Simulation summary

Formula & Symmetry & System & Method & Work function Φ [eV] \\
\hline
B$_4$CaNb & - & (11$\bar{2}$0)-cut slab, about 8 Å thick, with Mg for the outermost Ca & r2SCAN meta-GGA & 4.39 \\
PSeTi & - & (001)-cut slab, about 12 Å thick (on the ordered crystal's own axes), with S for the outermost Se & DFT-LDA & 5.29 \\
(101)-oriented alpha″-Fe$_8$N surface & - & 16.5 Å film & HSE06 hybrid DFT & 4.52 \\
ZrPtGe & Pnma & (001) surface, 3.8 Å film & r2SCAN meta-GGA & 3.72 \\
(10$\bar{1}$0)-oriented AsGe$_2$Pd$_6$ surface & P$\bar{6}$2m & 11.9 Å film & rMS-RPBEl & 4.49 \\
Ag$_3$Pd$_4$ & - & (101)-cut slab, about 8 Å thick ({771} on the underlying cubic axes), with Mg for the outermost Ag & r2SCAN meta-GGA & 4.23 \\
(10$\bar{1}$1)-oriented Sb$_3$Sn surface & R$\bar{3}$m & 12.3 Å film & HSE06 hybrid DFT & 4.34 \\
GaAlGe & - & (110) film, about 11 Å thick (on the ordered crystal's own axes), with In for the outermost Al & MS0 & 4.21 \\